DFT results

crystal, symmetry, case, method, remark, result
HfZrTi2Si4, Pm, -, PBE, -, lattice constant a 5.164 Å; lattice constant b 3.722 Å; c lattice constant 6.742 Å; lattice angle β of the conventional cell 90.11 °
TaTiC2, R-3m, "(11-20) face, 7.7 Å film", PET-OMAD-S (machine-learned potential), -, surface energy 3.85 J/m2
GeSi3O8, C2, -, PBEsol, -, V/N 14.7 Å^3/atom
Ta2AsP, Amm2, -, PBEsol, -, mean separation ⟨d⟩ between phosphorus and its 6 closest neighbors 2.531 Å
Cd4CsP3, R-3m, "(11-20) face, 10.9 Å film", r2SCAN+D3(BJ)-ATM, -, surface energy 0.56 J/m2
C49 TiSi2, Cmcm, "(001) surface, 8.9 Å film", LDA, doubtful: it includes the strain energy of another functional's geometry, surface energy 1.99 J/m2
Ga2S2Se, Cc, "(010) surface, 9.8 Å film", rev-vdW-DF2, doubtful: it includes the strain energy of another functional's geometry, surface energy 0.55 J/m2
CaCo2As2, I4/mmm, "(101) surface, 11.0 Å film", r2SCAN, -, magnetic moment 0.27 μB/atom
SnAl3, I4/mmm, "(1 0 0) face, 4.3 Å film", PBEsol, -, density of states N(E) averaged over approximately EF ± 0.2 eV 0.431 states/eV per atom
Al4As3Sb, Cm, "(010) surface, 4.1 Å film", MACE-MPA-0+D3(BJ) (machine-learned potential), -, surface energy 0.78 J/m2
PtGe2, Pnnm, "As dopant on a Ge site, 1 in 16", SevenNet-0 (machine-learned potential), -, substitutional energy -0.14 eV
Mg3SSeTe, P3m1, -, PBEsol, -, formation enthalpy -1.11 eV atom⁻¹
NbLiO2, Cmcm, under -1% of biaxial strain in the (11-20) plane, PBEsol, -, lattice constant a 2.903 Å; lattice constant b 4.958 Å; c lattice constant 10.29 Å
BaZrO3, I4/mcm, "La substituting for Zr, 1 in 6", MACE-MPA-0 (machine-learned potential), -, substitutional energy 2.62 eV
SnZrGe4Si2O16, Cm, -, PBEsol, -, CBM effective mass 0.32 m_e
In2Ag, -, "thin film exposing the (101) face, about 9 Å thick, with Mg for the outermost In", PBE+D3(BJ), -, electron work function 3.66 eV
TaN, P-3m1, "neutral vacant Ta site, 36-atom cell", WC, -, density of states N(E) averaged over approximately EF ± 0.4 eV 0.307 states/eV per atom
α-GeSe, -, "freestanding sheet, 2 layers", rev-vdW-DF2, -, cleaving energy 0.50 J/m2
BiAsO4, I4_1/a, "(0 0 1) face, 11.9 Å film", RPBE, -, electron affinity 4.73 eV
MgPb, C2/m, "(100) surface, 11.0 Å film", PET-OMAD-S (machine-learned potential), -, surface energy 0.39 J/m2
HfWO4, Cmmm, "(010) surface, 10.4 Å film", r2SCAN, -, electron work function 3.03 eV
TiVCN, R3m, "(11-20) face, 5.8 Å film", vdW-DF2, doubtful: it includes the strain energy of another functional's geometry, surface energy 2.47 J/m2
Zn3SeTe2, P3m1, -, PBE, -, directional harmonic mean hole mass ⟨1/mh*⟩⁻¹ 0.184 m_e
Os2CsO6, I4_1/amd, -, r2SCAN, "doubtful: the average over energy may be far from the value at the Fermi level itself, and can even change the other way", density of states N(E) averaged over approximately EF ± 0.4 eV 0.583 states/eV per atom